compound & case & functional & remark & thermodynamic threshold (T = 0 K) [eV] \\
\hline
gas-phase dissociative ionization e⁻ + GeCl3(Me-amd) → GeCl3 + Me-amd⁺ (rearranged) + 2 e⁻ & Me-amd: N,N'-dimethylacetamidinato & r²SCAN-D4//ωB97X-D3(BJ) & not checked against measurements & 11.31 \\
gas-phase dissociative electron attachment e⁻ + EtCOOH → CH3CHC(O)OH + H⁻ & parent molecule: propionic acid & ωB97M-V//ωB97X-D3(BJ) & not checked against measurements & 3.16 \\
the gas-phase dissociative ionization e⁻ + MoO2Cl2(NMe3) → MoO2Cl2 + NMe3⁺ + 2 e⁻ & - & ωB97M-V//ωB97X-D3(BJ) & not checked against measurements & 8.62 \\
gas-phase dissociative ionization e⁻ + HfCpBr3 → HfBr3 + Cp⁺ + 2 e⁻ & - & ωB97M-V//ωB97X-D3(BJ) & not checked against measurements & 12.91 \\
the gas-phase dissociative ionization e⁻ + RhF2(OH) → RhF2⁺ + OH + 2 e⁻ & - & r²SCAN-D4//ωB97X-D3(BJ) & not checked against measurements & 12.99 \\
NH2⁻ formation via Zn atom loss upon electron attachment to gas-phase Zn(NH2) & - & ωB97M-V//ωB97X-D3(BJ) & not checked against measurements & 0.34 \\
gas-phase ion-pair formation e⁻ + AlMe2(OSiH3) → AlMe2⁺ + SiH3O⁻ + e⁻ & - & B2GP-PLYP-D3(BJ)//ωB97X-D3(BJ) & not checked against measurements & 8.86 \\
the gas-phase dissociative electron attachment e⁻ + BMe2(NEtMe) → BMe2⁻ + NEtMe & - & CCSD(T)//ωB97X-D3(BJ) & not checked against measurements & 5.16 \\
gas-phase dissociative electron attachment e⁻ + SnCp → Sn⁻ + Cp & - & r²SCAN-D4//ωB97X-D3(BJ) & not checked against measurements & 0.99 \\
gas-phase ion-pair formation e⁻ + Mg(NMe2)(OH) → Mg(OH)⁺ + NMe2⁻ + e⁻ & - & r²SCAN-D4//ωB97X-D3(BJ) & not checked against measurements & 9.62 \\
reaction CH4(g) + e⁻ → CH3⁺(g) + H⁻(g) + e⁻ & - & r²SCAN-D4//ωB97X-D3(BJ) & not checked against measurements & 13.73 \\
the gas-phase dissociative electron attachment e⁻ + Hf(SMe)4 → Hf(SMe)3 + SMe⁻ & - & PBE0-D3(BJ)//ωB97X-D3(BJ) & not checked against measurements & 2.25 \\
gas-phase dissociative electron attachment e⁻ + NbO(OMe) → Nb(OMe) + O⁻ & - & r²SCAN-D4//ωB97X-D3(BJ) & not checked against measurements & 6.04 \\
gas-phase ion-pair formation e⁻ + AlCl3(SMe2) → AlCl3⁻ + Me2S⁺ + e⁻ & - & CCSD(T)//ωB97X-D3(BJ) & not checked against measurements & 8.56 \\
the gas-phase ion-pair formation e⁻ + NiCl2(PH3) → NiCl2⁻ + PH3⁺ + e⁻ & - & CCSD(T)//ωB97X-D3(BJ) & not checked against measurements & 7.57 \\
the gas-phase ion-pair formation e⁻ + AlCl(SH) → AlCl⁺ + SH⁻ + e⁻ & - & B2GP-PLYP-D3(BJ)//ωB97X-D3(BJ) & not checked against measurements & 8.97 \\
the gas-phase dissociative ionization e⁻ + Rh(iPr-amd)(CO) → Rh(iPr-amd)⁺ + CO + 2 e⁻ & iPr-amd: N,N'-diisopropylacetamidinato & ωB97M-V//ωB97X-D3(BJ) & not checked against measurements & 8.27 \\
dissociative attachment process e + SbHCl → Cl + SbH⁻ in the gas phase & - & ωB97M-V//ωB97X-D3(BJ) & not checked against measurements & 1.90 \\
the gas-phase dissociative ionization e⁻ + RhF2Cl → RhF2⁺ + Cl + 2 e⁻ & - & CCSD(T)//ωB97X-D3(BJ) & not checked against measurements & 12.80 \\
gas-phase dissociative electron attachment e⁻ + TeMeBr → TeBr⁻ + CH3 & - & PBE0-D3(BJ)//ωB97X-D3(BJ) & not checked against measurements & -0.10 \\
gas-phase ion-pair process e⁻ + SnF(OH)3 → SnF(OH)2⁺ + OH⁻ + e⁻ & - & r²SCAN-D4//ωB97X-D3(BJ) & not checked against measurements & 10.66 \\
the gas-phase dissociative ionization e⁻ + C2F6 → C2F5 + F⁺ + 2 e⁻ & parent molecule: hexafluoroethane & CCSD(T)//ωB97X-D3(BJ) & - & 22.70 \\
gas-phase ion-pair formation e⁻ + SiH2(NHtBu)2 → SiH(NHtBu)2⁺ + H⁻ + e⁻ & - & r²SCAN-D4//ωB97X-D3(BJ) & not checked against measurements & 8.36 \\
gas-phase dissociative electron attachment e⁻ + Ir(iPr-amd) → Ir + iPr-amd⁻ & iPr-amd: N,N'-diisopropylacetamidinato & r²SCAN-D4//ωB97X-D3(BJ) & not checked against measurements; includes a large, rough spin-orbit shift & 1.41 \\
gas-phase dissociative electron attachment e⁻ + TiCl2(NEt2) → TiCl(NEt2)⁻ (rearranged) + Cl & - & r²SCAN-D4//ωB97X-D3(BJ) & not checked against measurements & 4.39 \\
the gas-phase ion-pair formation e⁻ + TiH3(SH) → TiH2(SH)⁺ (rearranged) + H⁻ + e⁻ & - & PBE0-D3(BJ)//ωB97X-D3(BJ) & not checked against measurements & 8.67 \\
reaction NF2Br(g) + e⁻ → NF2⁺(g) + Br⁻(g) + e⁻ & - & ωB97M-V//ωB97X-D3(BJ) & not checked against measurements & 9.23 \\
gas-phase dissociative attachment (e + MoO2(OH)2 → OH⁻ + MoO2(OH)) & - & CCSD(T)//ωB97X-D3(BJ) & not checked against measurements; some of this molecule's thresholds have a large triples correction & 2.83 \\
the gas-phase dissociative electron attachment e⁻ + SO2(OH) → SO2 + OH⁻ & - & B2GP-PLYP-D3(BJ)//ωB97X-D3(BJ) & not checked against measurements & -0.65 \\
gas-phase dissociative ionization e⁻ + SiH3(NHMe) → SiH2(NHMe) + H⁺ + 2 e⁻ & - & PBE0-D3(BJ)//ωB97X-D3(BJ) & not checked against measurements & 17.24 \\
the gas-phase dissociative electron attachment e⁻ + ClCN → CCl⁻ + N & parent molecule: cyanogen chloride & B2GP-PLYP-D3(BJ)//ωB97X-D3(BJ) & not checked against measurements & 6.73 \\
gas-phase ion-pair formation e⁻ + PH2(OMe) → PH(OMe)⁺ + H⁻ + e⁻ & - & B2GP-PLYP-D3(BJ)//ωB97X-D3(BJ) & not checked against measurements & 10.52 \\